Within rev-vdW-DF2, the band of the Si-O stretch of O bonded to Hf and Si (mixed with the Hf-O stretch of O bonded to Hf and Si; one mode per cell) at the reacting site before the step O-HfCl3* + tBuOH → O-HfCl2(OtBu)* + HCl (earlier: HfCl4 binds at O-H and loses Cl as HCl) on SiO2(101) (α-cristobalite, 4.9 single silanols/nm²) (1.6 nm² cell) (remark: such values missed their lab check in r2SCAN+rVV10) is found to have a harm. freq. of 998 cm^-1.